{"formula": "otherwise H-covered 4H-SiC(0001)", "case": "reaction H2O(g) → OH* + H* (dissociative adsorption) at two neighbouring top atoms (bare Si and bare Si), 0.98 nm² cell", "xc": "HSE06-D3(BJ)//r²SCAN+rVV10", "remark": "not checked against measurements; its electronic state is in doubt", "product energy referenced to the separated reactants [eV]": -4.19}
{"formula": "gaseous SnOI2", "case": "name: diiodooxotin", "xc": "binary-encounter-Bethe (BEB) theory on Hartree-Fock orbitals with an ωB97M-V threshold", "remark": "not checked against measurements", "electron-impact ionisation rate coefficient for Maxwellian electrons at kT = 2 eV [m³/s]": 4.9e-16}
{"formula": "a 4-atom Pd cluster on β-Si3N4(10-10) with 4.5 NH2 and 4.5 NH per nm²", "case": "lowest form found, unreacted with the surface", "xc": "DFT-PBEsol", "remark": "the same calculation in r2SCAN+rVV10 missed its lab check", "formation energy per atom with respect to bulk metal [eV]": 1.78, "per-atom atomization energy of the supported cluster, to free atoms and the bare surface [eV]": 2.67, "E_frag (2 + 2 atoms, fragments adsorbed) [eV]": 1.71}
{"formula": "H interstitial in amorphous In-La-O (In:La = 5:1)", "case": "mean over sites", "xc": "HSE06 (relaxed in HSE06) + transition-state theory with r²SCAN prefactors", "remark": "a learned potential made the glass; not checked against measurements", "log10 of the hop rate (s⁻¹) for the lowest-barrier H jump between metal atoms, charge state -1, 100 °C": 5.3, "log10 of the hop rate (s⁻¹) for the lowest-barrier H jump between metal atoms, charge state -1, 250 °C": 7.5, "log10 of the hop rate (s⁻¹) for the lowest-barrier H jump between metal atoms, charge state -1, 400 °C": 8.7}
{"formula": "hydroxylated (-111) surface of monoclinic HfO2 with 2.3 terminal and 2.3 bridging OH groups per nm²", "case": "C atom (in CH3Cl2Si; bonded to 3 H and Si) of reacted SiMeCl3 (split into CH3Cl2Si (on Hf and O) and Cl (on Hf)), coverage 0.76 per nm²", "xc": "r²SCAN ΔSCF on r²SCAN+rVV10 geometries", "remark": "its lab check passed, but had no case like this; other products may be lower", "EB(C 1s) (adsorbate-free surface E_vac = 0, calibrated to one experimental line) [eV]": 289.52}
{"formula": "amorphous mixed oxide of indium, gallium and zinc in the atomic proportions 2:1:2", "case": "14 non-hydroxyl O atoms (those within 4 Å of the defect) at interstitial H (charge +1; as a hydroxyl; nearest metals In at 2.6 Å, Zn at 2.7 Å, In at 2.7 Å, Ga at 2.7 Å and In at 3.0 Å)", "xc": "DFT-r2SCAN", "remark": "not checked against measurements; a learned potential made the glass; without the cell's charged background, about 0.2 eV higher per unit of positive charge", "site-averaged initial-state O 1s CLBE shift relative to the same sites without the defect [eV]": 0.10}
{"formula": "MgZnO2 (Pmc21) with 6.25% of the Mg sites occupied by W (1.3×10²¹ cm⁻³)", "case": "ordered alloy, periodic array of neutral dopants, at the undoped r2SCAN lattice, site symmetry m, no spin-orbit coupling", "xc": "DFT-r2SCAN", "remark": "not checked against measurements; another form is close in energy, and other methods may prefer it", "mean energy of the minority-spin W d level in the conduction band relative to the VBM [eV]": 4.96, "minority-spin W d conduction-band level bottom above the VBM [eV]": 4.46, "top of the minority-spin W d-derived conduction-band states, measured from the valence band maximum [eV]": 5.67, "degree of filling of the minority-spin tungsten d impurity level lying in the conduction band [%]": 0.0, "W character of the minority-spin W d resonance in the conduction band [%]": 55}
{"formula": "a-InGaO (In:Ga = 1:2)", "case": "O atom (bonded to 1 In and 3 Ga; 3.38 Å from the defect) at an O vacancy (charge +2; the missing O was bonded to 2 In and 2 Ga; nearest metals In at 2.0 Å, Ga at 2.3 Å, Ga at 2.4 Å, In at 2.5 Å and In at 3.5 Å)", "xc": "DFT-r2SCAN", "remark": "not checked against measurements; a learned potential made the glass; without the cell's charged background, about 0.2 eV higher per unit of positive charge; with the core hole its sign may differ", "initial-state O 1s core-level shift (CLS) from the mean O binding energy in the defect-free film [eV]": -0.16, "O 1s BE shift (initial state only, same atom, defective minus pristine) [eV]": -0.22}
{"formula": "clean GaAs(111)A-2×2", "case": "reaction CCl4(g) → CCl3* + Cl* (dissociative adsorption; CCl3 goes to the As atom and Cl to the Ga atom) at two bonded surface atoms (bare Ga and bare As), 1.66 nm² cell", "xc": "transition-state theory on RPBE//r²SCAN+rVV10", "remark": "r2SCAN+rVV10 missed its lab check on barriers", "log10 of the reaction rate per free site in s⁻¹ from the gas at 1 Torr and 400 °C": -2.7, "log10 of the reaction rate per free site in s⁻¹ from the gas at 1 Torr and 550 °C": -1.6, "log10 of the reaction rate per free site in s⁻¹ from the gas at 1 Torr and 700 °C": -0.9}
{"formula": "alpha-aluminum oxide", "sg": "#167", "case": "point defect Co_Al, charge -1, spin 3/2, about C3 symmetry, nucleus: Al with 6 O at 1.86 to 1.98 Å, 3.44 Å from the atom with the most spin, mean of 3 alike", "xc": "DFT-HSE06", "remark": "the isotropic part lacks core polarization", "smallest-magnitude principal value of the ²⁷Al hyperfine tensor [MHz]": 0.16, "principal ²⁷Al hyperfine coupling of second-largest magnitude [MHz]": 0.31, "largest-magnitude principal component of A(²⁷Al) [MHz]": 1.80}
{"formula": "As on Ga's site in free-standing monolayer GaS", "xc": "dielectric-dependent range-separated hybrid r²SCAN", "remark": "such values missed their lab check", "acceptor ionization energy (-1/0) [eV]": 3.07, "(-1/0) acceptor level below the conduction band [eV]": 1.22, "defect level ε(0/-1) with respect to the vacuum level [eV]": -4.26, "(-2/-1) double acceptor level above the valence band [eV]": 3.71, "(-2/-1) double acceptor level below the conduction band [eV]": 0.58, "defect level ε(-1/-2) with respect to the vacuum level [eV]": -3.63}
{"formula": "bare (111)-oriented platinum surface", "case": "O atom (bonded to H and C; donating an H bond to O) of intact adsorbed acetylacetone (enol), coverage 0.94 per nm²", "xc": "r²SCAN on r²SCAN+rVV10 geometries", "initial-state Bader charge of O (no core hole) [e]": -1.22, "net Bader charge of the core-ionized oxygen atom, core-hole charge included [e]": -0.78, "ΔN_Bader of the adsorbate (core-hole state minus ground state, overestimates charge transfer)": 0.71}
{"formula": "hexagonal La2O3", "sg": "P-3m1", "case": "Fe on La's site", "xc": "DFT-HSE06", "remark": "a further charge may be stable; a charge may not be stable; this method missed its lab check", "q_min (lowest stable charge state) [e]": -3}
{"formula": "CuCl(110)", "case": "ligand transfer Cl* + CH3COOH → CH3COO* + HCl, which hands CH3COO to a top Cu atom (originally bonded to 3 Cl), 1.60 nm² cell", "xc": "r²SCAN+rVV10", "remark": "not checked against measurements; the whole slab distorted, so it may not be the real surface", "adsorption energy of the reactant in the initial state, negative when bound [eV]": -0.78, "reaction energy with the surface in its lowest-energy configuration found, separated reactants to separated products [eV]": 0.46}
{"formula": "alpha-quartz SiO2", "sg": "P3221", "case": "Ge on Si's site next to a vacancy of Si, in its lowest form at each charge", "xc": "DD-r²SCAN", "remark": "depends on the cell's size; not checked against measurements", "V_rel (q = 0) [Å^3]": -5.2, "slope of the defect formation energy versus biaxial strain in the (001) plane (tensile positive) for charge state 0 [meV/%]": -92, "strain derivative of the defect formation energy for uniaxial stress along [100] (tensile strain positive), charge state 0, minimum over defect orientations [meV/%]": -100, "dE_f/dε for uniaxial stress ∥ [100] (ε > 0 in tension, q = 0, max. over orientations) [meV/%]": 43}
{"formula": "monoclinic ZrO2", "sg": "P21/c", "case": "La on Zr's site next to La on Zr's site, charge -1, spin 1/2, about C1 symmetry, nucleus: Zr with 7 O at 2.07 to 2.20 Å, 2.18 Å from the atom with the most spin", "xc": "DFT-HSE06", "remark": "this charge is never the stable one; the sign means little, as η is near 1", "CQ(⁹¹Zr) [MHz]": -28.8, "η_EFG": 0.92}
{"formula": "WCl6(g) + 3/2 Si2H6(g) → W(s) + 3 SiCl2(g) + 9/2 H2(g)", "xc": "CCSD(T) with measured sublimation enthalpies", "enthalpy of reaction at 298 K [eV]": -0.48}
{"formula": "atomic N on the ferromagnetic Ni(111) surface", "case": "the most weakly bound atom of an adsorbed layer of 4.2 N atoms/nm² (2 per cell), with the others left on the surface, most stable site", "xc": "rev-vdW-DF2", "N z-coordinate relative to the top atoms of the clean slab (positive towards vacuum) [Å]": 1.08, "N–Ni nearest-neighbour distance [Å]": 1.76, "shortest distance from this nitrogen atom to another nitrogen atom of the layer [Å]": 4.28, "Bader charge of the nitrogen atom [e]": -0.70, "shift in the total slab moment [μB]": -3.5}
{"formula": "a-GaZnO (Ga:Zn = 5:1)", "case": "O atom (neighbours Ga at 1.85 Å (which has 4 O), Ga at 1.94 Å (4 O), Ga at 2.05 Å (5 O); H at 2.25 Å; 2.25 Å from the defect) at interstitial H (charge -1; as H on metal; nearest metals Zn at 1.6 Å, Ga at 1.8 Å, Ga at 2.7 Å, Ga at 2.8 Å and Ga at 2.8 Å)", "xc": "r²SCAN ΔSCF", "remark": "not checked against measurements; a learned potential made the glass; usually not the lowest form at this charge; without the cell's charged background, about 0.2 eV higher per unit of positive charge", "O 1s core-level binding energy shift relative to the O average in the defect-free film [eV]": -0.49}
{"formula": "pseudomorphic Si0.5Ge0.5 on Si(001)", "case": "Si atom (bonded to 4 Si at 2.34 to 2.43 Å; 2.3 Å from the defect's centre; 2.0 Å into the Si from the interface) at a Si vacancy (charge -1; spin moment 1 μB; 3.4 Å into the Si from the interface) in a stack", "xc": "DFT-HSE06", "remark": "one small model of the interface; atoms move off their sites", "IAO-derived net atomic charge q(Si) in the ground state [e]": -0.01}
{"formula": "InAl3As4", "sg": "#215", "case": "point defect Pt_Al, an ordered alloy, with the pure elements as reservoirs", "xc": "r²SCAN with HSE06 band edges + a polaron self-interaction correction", "remark": "not checked against measurements", "E_form (EF at midgap) [eV]": 2.42, "most stable charge state with the Fermi level at midgap [e]": 0.00}
{"formula": "zinc-blende gallium(III) phosphide", "sg": "#216", "case": "V_Ga–O_P center, charge 0, C3v symmetry, local vibrational mode: the 2nd highest of 2, in a phonon gap", "xc": "DFT-r2SCAN", "fractional contribution of the defect's oxygen atom to the kinetic energy of the mode": 0.68, "mode KE fraction on one Ga at 2.00 Å from defect O (max. of 3 values)": 0.06, "fraction of the mode's kinetic energy on a Ga atom 2.00 Å from the defect's O atom (2nd largest fraction among 3 such atoms)": 0.06, "fraction of the mode's kinetic energy on a Ga atom 2.00 Å from the defect's O atom (3rd largest fraction among 3 such atoms)": 0.06, "vibration angle of the defect's O atom from a ⟨111⟩ direction [degrees]": 0}
{"formula": "O interstitial near where HfO2 meets the (0001) face of GaN", "case": "0.3 Å into the GaN from interface 1, the Ga face, (0001), of GaN against HfO2, bonded to 1 Ga + 1 N at charge 0, bonded to 1 Ga + 2 Hf at charge -2", "xc": "DFT-HSE06", "remark": "one site in one model", "net spin polarization N↑ − N↓ in charge state 0 [μB]": 0.00, "shortest bond length of the O atom, to N, charge state 0 [Å]": 1.465, "net atomic charge on the O atom from IAO population analysis, charge state 0 [e]": -0.52}
{"formula": "reaction TiCpCl3* → TiCl3* + (Cp)* on Al-terminated Al3Ti(110) precovered with 17.1 H per nm²", "case": "1.4 nm² cell", "xc": "rev-vdW-DF2", "remark": "this method missed its lab check on clean surfaces' barriers; the layer rearranges into a higher form than its reference, and a lower one may exist; the search may have missed a lower arrangement of the layer; the path may rise further; only an estimate, as no saddle converged", "activation energy from the adsorbed reactant [eV]": 1.32}